Calculated properties

Calculations on Sc2Si4O11 in P-1 (-1.6% uniaxial strain along [100]) with DSH yield a calculated smallest direct gap of 8.380 eV. With HSE06@PBE, we obtain for LuLaMgO4 in Aem2 (at a pressure of 2 GPa) a calculated smallest direct gap of 5.920 eV. With r2SCAN+D3(BJ), we obtain for C4H6AuF6N2P in Pa-3 (-2% uniaxial strain parallel to [110]) (remark: doubtful: the cells may differ in a second way, such as a distortion that only some of them made, so their differences needn't come from the stated change) a calculated smallest direct gap of 4.937 eV. Calculations on ZrLa2MgO6 in R-3 (+1.5% (0001) biaxial strain) with DFT-PBEsol yield a calculated smallest direct gap of 4.089 eV. Calculations on AuLiCl2 in R-3m with QSGW yield a calculated smallest direct gap of 6.795 eV. With HLE16, we obtain for AlGa4As3Sb2 in Imm2 (at a pressure of 2 GPa) a calculated smallest direct gap of 0.574 eV. With rVV10, we obtain for C9H7N5 in P-1 (at 1.5 GPa) a calculated smallest direct gap of 3.412 eV. Measurements on Al2O3 (α, R-3c) find a band gap of 8.7 eV (single crystal). With M06, we obtain for theta-Al2O3 a calculated smallest direct gap of 7.885 eV.